Simulation summary

Compound  System  Theory  Remark  Result
bond-breaking step that turns adsorbed COH into adsorbed CO plus hydrogen adatom on N/Ti-terminated TiN(100)  -  optB88-vdW//rev-vdW-DF2  the same calculation in rev-vdW-DF2 missed its lab check  activation energy from the adsorbed reactant 0.83 eV
reaction AlH2(Me-amd)* → AlH(Me-amd)* + H* on Ir(111)  Me-amd: N,N'-dimethylacetamidinate  RPBE//rev-vdW-DF2  a bond is so stretched that an adsorbate may be little more than its pieces  activation energy from the adsorbed reactant 0.12 eV
surface step CH$_3$CHO(ads) → CH$_3$CO(ads) + H(ads) on CsCl-structured RuSi(110) with mixed Ru/Si termination  -  RPBE//rev-vdW-DF2  -  activation energy from the adsorbed reactant 0.42 eV; apparent activation barrier, referenced to the gas-phase reactant 0.48 eV
dissociation of adsorbed AlH(CH$_3$)$_2$ into adsorbed AlH(CH$_3$) and CH$_3$ on the Al-terminated RuAl(100) surface  -  r²SCAN+rVV10//rev-vdW-DF2  the same calculation in rev-vdW-DF2 missed its lab check; the saddle has no imaginary mode on a rigid slab  activation energy from the adsorbed reactant 0.81 eV; apparent activation barrier, referenced to the gas-phase reactant -1.43 eV
elementary step SiI$_3$OCH(CH$_2$N(CH$_3$)$_2$)(CH$_3$)* → dmap* + SiI$_3$* on NiSi(111) with Ni/Si termination  dmap: 1-dimethylamino-2-propoxide  rev-vdW-DF2  this method missed its lab check; a lower path, on which other bonds change too, may exist; it probably has a faster way to split; only an estimate, as no saddle converged  activation energy from the adsorbed reactant 1.08 eV; apparent activation barrier, referenced to the gas-phase reactant -0.72 eV
cyclo[C(CHCH$_2$)CHCHCHCHCH]* + * → cyclo[C(CHCH)CHCHCHCHCH]* + H* over Mo(111)  -  RPBE//rev-vdW-DF2  -  activation energy from the adsorbed reactant 0.86 eV; apparent activation barrier, referenced to the gas-phase reactant -0.27 eV
Mo(HF)(NH)F$_3$_ads → Mo(NH)F$_3$_ads + HF_ads on Mo$_2$N(001) (β phase, Mo/N surface termination)  -  r²SCAN+rVV10//rev-vdW-DF2  the same calculation in rev-vdW-DF2 missed its lab check  activation energy from the adsorbed reactant 0.17 eV
dissociation of adsorbed N2H4 into 2 adsorbed NH2 on Rh(111) at a Cl precoverage of 6.0 nm⁻²  1.01 nm² cell  rev-vdW-DF2  this method missed its lab check on clean surfaces' barriers; the barrier may be too low, as DFT didn't follow the whole path  activation energy from the adsorbed reactant 0.82 eV; reverse reaction barrier with respect to separately adsorbed products 1.41 eV; change in apparent activation energy relative to the clean surface, both measured from the gas phase 0.22 eV
bond-breaking step that turns adsorbed AlH$_3$ into adsorbed AlH$_2$ plus hydrogen adatom on Al/Ni-terminated NiAl(110)  -  RPBE//rev-vdW-DF2  -  activation energy from the adsorbed reactant 0.01 eV; apparent activation barrier, referenced to the gas-phase reactant -1.61 eV
Al(Me-amd)Cl$_2$* → Al(Me-amd)Cl* + Cl* on the Al/Sc-terminated Al$_3$Sc(111) surface  Me-amd: N,N'-dimethylacetamidinate  r²SCAN+rVV10//rev-vdW-DF2  the same calculation in rev-vdW-DF2 missed its lab check; a pose with a barely broken bond is lower; an earlier saddle may be higher; the top lies below the separated reactants or products  activation energy from the adsorbed reactant -0.05 eV
NiI* → Ni* + I* on Si-terminated NiSi$_2$(111)  -  rev-vdW-DF2  this method missed its lab check  activation energy from the adsorbed reactant 0.46 eV
CH$_3$NC(CH$_3$)(O)O(ads) → CH$_3$C(O)O(ads) + CH$_3$N(ads) on Cu(111)  -  r²SCAN+rVV10//rev-vdW-DF2  the same calculation in rev-vdW-DF2 missed its lab check  activation energy from the adsorbed reactant 0.47 eV
surface decomposition of SiClN(CH$_3$)$_2$* to SiN(CH$_3$)$_2$* + Cl* on the Si termination of tetragonal-phase WSi$_2$(112)  -  RPBE//rev-vdW-DF2  -  activation energy from the adsorbed reactant 0.40 eV
Ti(CH$_3$)Cl$_3$(a) → Ti(CH$_3$)Cl$_2$(a) + Cl(a) on the Si-terminated (111) face of TiSi$_2$, Strukturbericht C54  -  optB88-vdW//rev-vdW-DF2  the same calculation in rev-vdW-DF2 missed its lab check  activation energy from the adsorbed reactant 0.80 eV; apparent activation barrier, referenced to the gas-phase reactant -0.34 eV
SiClOCH$_3$(a) → SiOCH$_3$(a) + Cl(a) on the Si-terminated (10$\bar{1}$2) face of TaSi$_2$  -  rev-vdW-DF2  this method missed its lab check  activation energy from the adsorbed reactant 0.39 eV
surface decomposition of SiClF* to SiF* + Cl* on the Si termination of tetragonal-phase MoSi$_2$(112)  -  optB88-vdW//rev-vdW-DF2  the same calculation in rev-vdW-DF2 missed its lab check  activation energy from the adsorbed reactant 0.34 eV
the reaction Ru(C2H5)* → Ru(CH3CH)* + H* on Ru(10-11)  -  rev-vdW-DF2  this method missed its lab check  activation energy from the adsorbed reactant 0.60 eV
the reaction cyclo[CH2CH2CH2CH2CH]* → cyclo[CH2CH2CH2CHCH]* + H* on Co(0001)  -  rev-vdW-DF2  this method missed its lab check  activation energy from the adsorbed reactant 0.13 eV
the reaction AlH(CH3)F* → AlH(CH3)* + F* on Al/Rh-terminated RhAl(110)  -  RPBE//rev-vdW-DF2  the saddle has no imaginary mode on a rigid slab  activation energy from the adsorbed reactant 1.03 eV; apparent activation barrier, referenced to the gas-phase reactant -1.01 eV
dissociation of adsorbed CH$_2$OH into adsorbed CH$_2$ and OH on the Al-terminated Al$_3$Ti(110) surface  -  rev-vdW-DF2  this method missed its lab check  activation energy from the adsorbed reactant 0.57 eV
elementary step SiH$_3$I* → SiH$_3$* + I* on the Si-terminated (210) surface of TiSi (cell with b < c < a)  -  rev-vdW-DF2  this method missed its lab check; it probably has a faster way to split  activation energy from the adsorbed reactant 0.02 eV; apparent activation barrier, referenced to the gas-phase reactant -1.78 eV
CN* ⟶ C* + N* on Al$_3$Ta(110) with Al termination  -  optB88-vdW//rev-vdW-DF2  the same calculation in rev-vdW-DF2 missed its lab check  activation energy from the adsorbed reactant 1.34 eV
reaction SiH2SiH2* → 2 SiH2* on Co/Si-terminated CoSi(100) precovered with 12.8 Si per nm²  in-plane cell area 1.17 nm²  RPBE//rev-vdW-DF2  the surface itself rearranges  activation energy from the adsorbed reactant 1.22 eV
reaction ZrCl2* → ZrCl* + Cl* on Si-terminated ZrSi2(021) (axes c < a < b)  -  rev-vdW-DF2  this method missed its lab check; the barrier may be too low, as DFT didn't follow the whole path  activation energy from the adsorbed reactant 0.86 eV
reaction Al(EtCp)I2* → AlI2* + (EtCp)* on Al/Ir-terminated IrAl(110)  -  RPBE//rev-vdW-DF2  the barrier may be too low, as DFT didn't follow the whole path; the barrier may be far too high, as the path may not begin at the reactant's lowest pose  activation energy from the adsorbed reactant 1.17 eV; apparent activation barrier, referenced to the gas-phase reactant -0.37 eV
scission of SiH$_3$Cl* into SiH$_2$Cl* and H* on Si-terminated MnP-type RhSi(011) (cell axes ordered b < a < c)  -  rev-vdW-DF2  this method missed its lab check  activation energy from the adsorbed reactant 0.18 eV; apparent activation barrier, referenced to the gas-phase reactant -0.43 eV
the reaction CH2NH2* → CHNH2* + H* on Al-terminated θ-CuAl2(001)  -  r²SCAN+rVV10//rev-vdW-DF2  the same calculation in rev-vdW-DF2 missed its lab check  activation energy from the adsorbed reactant 1.39 eV
CH$_2$NHC* → CHNHC* + H* on Ni(111)  -  optB88-vdW//rev-vdW-DF2  the same calculation in rev-vdW-DF2 missed its lab check  activation energy from the adsorbed reactant 0.83 eV